formula; space group; theory; result
Al1 Fe2 W1; Fm-3m; r2SCAN; "interband part of Im ε(ω) at a photon energy of 3 eV 26; interband part of Im ε(ω) at a photon energy of 5 eV 9.1"
NiPdPtAl; I-4m2; r2SCAN; "magnetization 0.12 T; spin polarization at EF -40 %"
Am2 Ge2 O7; Fd-3m; r2SCAN; "Pugh ratio (K/G) 1.98; longitudinal sound velocity vL 5.95 km s⁻¹; transverse sound velocity 3.27 km s⁻¹; average sound velocity 3.64 km s⁻¹; Debye temperature 477 K; minimum lattice thermal conductivity 1.3 W m-1 K-1"
Au3 Ca2 Ga6; P-62m; r2SCAN; "real part of the relative permittivity at 633 nm -4.8; imaginary part of the relative permittivity at 633 nm 19"
Au1 Ba1 Sn2; Cmcm; r2SCAN; "barium 5p occupation number per atom 6.0; barium 5p band centre (filled states only, Fermi level at zero) -13.88 eV; gold 5d occupation number per atom 9.6; gold 5d band centre (filled states only, Fermi level at zero) -5.03 eV; tin 5s occupation number per atom 1.6; tin 5s band centre (filled states only, Fermi level at zero) -7.30 eV"
F6 K1 Na1 Th1; P-3; r2SCAN; electron mass m* in the basal (ab) plane 7.3 m₀
Cu1 Mg3 S8 Sn2; Imm2; r2SCAN; magnetic moment 0.07 μ_B/atom
CoRu2Al3; P4/mmm; r2SCAN; ΔEf -0.64 eV per atom